Formula	Space group	experimental value	Theory	Result
MgAuAl	Pnma	-	PBE	ρ 7.45 g cm⁻³; decomposition energy ΔEd (compound minus competing phases) -35 meV/atom; E_coh 3.16 eV per atom; density of states at the Fermi level 0.35 per eV per atom
MoAsTe	P6₃/mmc, No. 194	-	r2SCAN+rVV10	ρ 7.43 g cm⁻³; decomposition energy ΔEd (compound minus competing phases) 23 meV/atom; E_coh 4.13 eV per atom
BiRhBa₄	R3̄m, No. 166	-	r2SCAN+rVV10	ρ 5.70 g cm⁻³; decomposition energy ΔEd (compound minus competing phases) 87 meV/atom; E_coh 3.43 eV per atom; density of states at the Fermi level 0.60 per eV per atom
Hg₂Zn₂S₃O₁₂	C2/c, No. 15	-	r2SCAN+rVV10	ρ 5.07 g cm⁻³; decomposition energy ΔEd (compound minus competing phases) 50 meV/atom; E_coh 3.91 eV per atom
Y2N	I41/amd	-	r²SCAN	ρ 5.09 g cm⁻³; E_coh 5.56 eV per atom; density of states at the Fermi level 0.393 per eV per atom
BaHgS2	Pmc21	density 5.92 g/cm³ (measured density)	r²SCAN	ρ 5.87 g cm⁻³; decomposition energy ΔEd (compound minus competing phases) -31 meV/atom; E_coh 3.49 eV per atom
ScHgCsI₆	I4̄, No. 82	-	r2SCAN+rVV10	ρ 4.93 g cm⁻³; decomposition energy ΔEd (compound minus competing phases) 133 meV/atom; E_coh 2.64 eV per atom
AlBe₂Ir	F4̄3m, No. 216	-	r²SCAN	ρ 8.58 g cm⁻³; E_coh 4.93 eV per atom; density of states at the Fermi level 0.325 per eV per atom